DFT results

r2SCAN+rVV10 predicts that Ca3S2Br2 (R-3m, #166) has an energy of formation of -2.4 eV/atom.

r2SCAN gives BaBi2O4 (Cmme, #67) an energy of formation of -1.8 eV/atom.

r2SCAN gives Lu3Mg2Ge3 (P6_3/mcm, #193) an energy of formation of -0.7 eV/atom.

r2SCAN+rVV10 predicts that LaThN2Br (I4mm, #107) has an energy of formation of -2.0 eV/atom.

r2SCAN gives K4SiO4 (P2_1/c, #14) an energy of formation of -2.2 eV/atom.

r2SCAN gives La3Po4 (Cmmm, #65) an energy of formation of -1.5 eV/atom.

PBEsol predicts that Li19Nb3Ru2Te6 (P4mm) has an energy of formation of -0.6 eV/atom.

r2SCAN gives ScWO3F3 (R3, #146) an energy of formation of -3.2 eV/atom.

r2SCAN predicts that Mn8Be3B6 (Cmmm, #65) has an energy of formation of -0.3 eV/atom.

r2SCAN predicts that LiPa7As4S12 (P1, #1) has an energy of formation of -1.6 eV/atom.

r2SCAN gives NiIrBe2 (Fm-3m, #225) an energy of formation of -0.6 eV/atom.

r2SCAN gives Ce2AsON (I-4m2, #119) an energy of formation of -2.3 eV/atom.

r2SCAN+rVV10 predicts that ordered Ba0.5Sr0.5Cu (R3m, #160) has an energy of formation of 0.0 eV/atom.

r2SCAN predicts that Sr2LaNi (P-3m1) has an energy of formation of -0.1 eV/atom.

r2SCAN+rVV10 gives SrTiCl6 (P1) an energy of formation of -2.2 eV/atom.

r2SCAN predicts that TmNi2Sn (Fm-3m, #225) has an energy of formation of -0.5 eV/atom.

r2SCAN+rVV10 predicts that LaBi2O3 (P-3m1, #164) has an energy of formation of -2.1 eV/atom.

r2SCAN predicts that Sr2RhAu (Fm-3m) has an energy of formation of -0.4 eV/atom.

r2SCAN predicts that Ag2HgO2 (C2/c, #15) has an energy of formation of -0.2 eV/atom.

r2SCAN gives Mg5CuHg3 (P-31m, #162) an energy of formation of -0.2 eV/atom.

r2SCAN predicts that Ni3Ga7 (Im-3m, #229) has an energy of formation of -0.3 eV/atom.

r2SCAN predicts that BaNb2O6 (P-3, #147) has an energy of formation of -3.1 eV/atom.

r2SCAN+D4 gives ordered Ga0.5Al0.5ICl (Fmm2, #42) an energy of formation of -1.1 eV/atom.

PBEsol gives Cu2SbSe4 (I-42m, #121) an energy of formation of -0.1 eV/atom.

r2SCAN gives Mg4Cd2In2Te (P-3m1, #164) an energy of formation of -0.1 eV/atom.

r2SCAN predicts that RaPdHg (P-62m, #189) has an energy of formation of -0.5 eV/atom.

r2SCAN predicts that ThMo2O8 (I4/m, #87) has an energy of formation of -2.7 eV/atom. In experiments on ThMo2O8 (phase not stated), the formation enthalpy is -2742.2 kJ/mol (298.15 K, solution calorimetry).

r2SCAN gives Rb4BaW3O12 (P6_3, #173) an energy of formation of -2.5 eV/atom.

r2SCAN gives BaTaO2N (P4mm, #99) an energy of formation of -2.6 eV/atom.

r2SCAN+rVV10 gives PbIn2Te4 (R-3m, #166) an energy of formation of -0.4 eV/atom.

r2SCAN+rVV10 predicts that Hg2SiSBr3 (P-1) has an energy of formation of -0.6 eV/atom.

r2SCAN predicts that MgCo2P2 (I4/mmm, #139) has an energy of formation of -0.6 eV/atom.